DFT results

Within r2SCAN+rVV10, the band of the Si-O stretch of OH bonded to Si (mixed with the motion of the slab's own bonds; bend of OH bonded to Si; the lower in wavenumber of 2 such; 2 modes per cell) at the reacting site after the step O-Hf(C5H5)2Cl* + H2O → O-Hf(C5H5)2(OH)* + HCl (earlier: HfCp2Cl2 binds at O-H and loses Cl as HCl) on SiO<sub>2</sub>(101) (α-cristobalite, 4.9 single silanols/nm²) (lateral cell size 1.6 nm²) (remark: such values missed their lab check in r2SCAN+rVV10; the product may have lower forms) is found to have a harmonic wavenumber of the lowest mode in the band of 902 cm⁻¹ and a position of the band's highest-lying mode in the harmonic approximation of 930 cm⁻¹.

Within r2SCAN+rVV10, the band of the rock of SiH3 bonded to Si (mixed with the motion of the slab's own bonds; 4 modes per cell) at the reacting site after the step Si2H6(g) → SiH3* + SiH3* (at the two atoms of one dimer (bare Si and bare Si)) on Si<sub>0.75</sub>Ge<sub>0.25</sub>(001)-2×1:H (termination intact outside the reaction site) (lateral cell size 2.4 nm²) (remark: the product may have lower forms) is found to have a harmonic wavenumber of the lowest mode in the band of 512 cm⁻¹ and a position of the band's highest-lying mode in the harmonic approximation of 529 cm⁻¹.

The band of the antisymmetric deformation of CH3 bonded to C (2 modes per cell) at the reacting site after the step Ge-H* + Hf(NEtMe)4 → Ge-NEtMe* + HfH(NEtMe)3 on dimerized Ge(100) slab (2×1 reconstruction, one terminal H per dimer atom) (lateral cell size 1.3 nm²) was studied in r2SCAN+rVV10 (remark: the product may have lower forms), where its harmonic wavenumber of the lowest mode in the band equals 1475 cm⁻¹ and its position of the band's highest-lying mode in the harmonic approximation equals 1492 cm⁻¹.

The band of the antisymmetric Si-C stretch of CH3 bonded to Si (mixed with the Al-O stretch of OH bonded to two Al; rock of CH3 bonded to Si; 2 modes per cell) at the reacting site after the step O-H* + SiMe3(NMe2) → O-SiMe3* + HNMe2 on hydroxyl-covered (0001) face of alpha-Al<sub>2</sub>O<sub>3</sub> with 15.3 bridged OH groups/nm² (lateral cell size 1.4 nm²) was studied in r2SCAN+rVV10 (remark: such values missed their lab check in r2SCAN+rVV10; the product may have lower forms), where its harmonic wavenumber of the lowest mode in the band equals 655 cm⁻¹ and its position of the band's highest-lying mode in the harmonic approximation equals 670 cm⁻¹.

The band of the antisymmetric deformation of CH3 bonded to Si (6 modes per cell) at the reacting site after the step O-H* + SiMe3(NMe2) → O-SiMe3* + HNMe2 on silicon (111) surface terminated with one OH group per outermost atom (lateral cell size 1.2 nm²) was studied in r2SCAN+rVV10 (remark: an idealized termination; the product may have lower forms), where its harmonic wavenumber of the lowest mode in the band equals 1434 cm⁻¹, its position of the band's highest-lying mode in the harmonic approximation equals 1472 cm⁻¹, its harmonic IR band position for out-of-plane polarization equals 1467 cm⁻¹ and its band position (harmonic, electric vector parallel to the surface) equals 1453 cm⁻¹.

The band of the rock of CH3 bonded to Si (mixed with the antisymmetric Si-C stretch of CH3 bonded to Si; the 2nd highest in wavenumber of 3 such; 2 modes per cell) at the reacting site before the step SiMe3* → SiMe2* + Me* (earlier: SiMe3(NMe2) dissociates at its bond to NMe2) on bare Al(111) (1.1 nm² cell) was studied in r2SCAN+rVV10 (remark: such values missed their lab check in r2SCAN+rVV10), where its harmonic wavenumber of the lowest mode in the band equals 723 cm⁻¹ and its position of the band's highest-lying mode in the harmonic approximation equals 728 cm⁻¹.

Within r2SCAN+rVV10, the band of the rock of NH2 bonded to Si (the higher in wavenumber of 2 such; 2 modes per cell) at the reacting site after the step Ru(chd)(CO)3 → Ru(chd)(CO)2* + CO (chd = 1,3-cyclohexadiene) on β-Si3N4(0001) with 6.0 NH2 and 6.0 NH per nm² (1.5 nm² cell) (remark: such values missed their lab check in r2SCAN+rVV10; the product may have lower forms; less sure, as it couples to atoms that were held) is found to have a harmonic wavenumber of the lowest mode in the band of 881 cm⁻¹ and a position of the band's highest-lying mode in the harmonic approximation of 885 cm⁻¹.

Within r2SCAN+rVV10, the band of the C-H stretch of CH3 bonded to N (the lower in wavenumber of 2 such; 3 modes per cell) at the reacting site after the step Hf(NMe2)4 → Hf(NMe2)3* + NMe2* on adsorbate-free Ir(111) (lateral cell size 1.0 nm²) (remark: such values missed their lab check in r2SCAN+rVV10; the product may have lower forms) is found to have a harmonic wavenumber of the lowest mode in the band of 2867 cm⁻¹ and a position of the band's highest-lying mode in the harmonic approximation of 2889 cm⁻¹.

Within r2SCAN+rVV10, the band of the C-H stretch of CH bonded to two C and Ru (5 modes per cell) at the reacting site after the step RuCp2 → Ru(C5H5)* + C5H5* on adsorbate-free Cu(111) (lateral cell size 0.9 nm²) (remark: such values missed their lab check in r2SCAN+rVV10; the product may have lower forms) is found to have a harmonic wavenumber of the lowest mode in the band of 3203 cm⁻¹ and a position of the band's highest-lying mode in the harmonic approximation of 3232 cm⁻¹.

Within r2SCAN+rVV10, the band of the symmetric N-H stretch of NH2 bonded to Hf (2 modes per cell) at the reacting site before the step N-H* + N-Hf(NH2)3* → (N)2Hf(NH2)2* + NH3 (earlier: HfCl4 binds at N-H and loses Cl as HCl, then NH3 replaces the grafted group's Cl with NH2, releasing HCl (three times)) on AlN(10-10) passivated with one NH<sub>2</sub> group on every outermost Al and one H atom on every outermost N (lateral cell size 0.9 nm²) is found to have a harmonic wavenumber of the lowest mode in the band of 3483 cm⁻¹ and a position of the band's highest-lying mode in the harmonic approximation of 3493 cm⁻¹.

The band of the bend of OH bonded to two Hf (the 2nd highest in wavenumber of 3 such; 4 modes per cell) on (001) facet of monoclinic HfO<sub>2</sub> hydroxylated to 7.6 bridging OH sites per nm² (lateral cell size 1.1 nm²) was studied in r2SCAN+rVV10 (remark: such values missed their lab check in r2SCAN+rVV10), where its harmonic wavenumber of the lowest mode in the band equals 709 cm⁻¹ and its position of the band's highest-lying mode in the harmonic approximation equals 718 cm⁻¹.

Within r2SCAN+rVV10, the band of the rock of CH3 bonded to C (mixed with the wag of CH2 bonded to C and Zn; the 4th highest in wavenumber of 5 such; 2 modes per cell) at the reacting site after the step ZnEt2 → ZnEt* + Et* on adsorbate-free Mo(110) (lateral cell size 1.1 nm²) (remark: such values missed their lab check in r2SCAN+rVV10; the product may have lower forms) is found to have a harmonic wavenumber of the lowest mode in the band of 934 cm⁻¹ and a position of the band's highest-lying mode in the harmonic approximation of 948 cm⁻¹.

The band of the umbrella of CH3 bonded to N (mixed with the antisymmetric deformation of CH3 bonded to Si; 2 modes per cell) at the reacting site after the step SiMe3* → SiMe2* + Me* (earlier: SiMe3(NMe2) dissociates at its bond to NMe2) on adsorbate-free Ru(0001) (lateral cell size 1.0 nm²) was studied in r2SCAN+rVV10 (remark: such values missed their lab check in r2SCAN+rVV10; the product may have lower forms), where its harmonic wavenumber of the lowest mode in the band equals 1424 cm⁻¹ and its position of the band's highest-lying mode in the harmonic approximation equals 1446 cm⁻¹.

Within r2SCAN+rVV10, the band of the W-F stretch of F bonded to W (mixed with the bend of OH bonded to two Zn; the lower in wavenumber of 2 such; 2 modes per cell) at the reacting site after the step O-H* + WF6 → O-WF5* + HF on a-InGaZnO<sub>4</sub> (6.9 OH/nm²) (lateral cell size 1.2 nm²) (remark: such values missed their lab check in r2SCAN+rVV10; one small patch, and a learned potential made the glass; the product may have lower forms) is found to have a harmonic wavenumber of the lowest mode in the band of 609 cm⁻¹ and a position of the band's highest-lying mode in the harmonic approximation of 636 cm⁻¹.